Simulation summary

cubic NbTiSr₂O₆ (Fm-3m) / HSE06 / theoretical band-gap energy 0.00 eV
FrKNaSb (P-3m1) / r2SCAN / compression modulus 11 GPa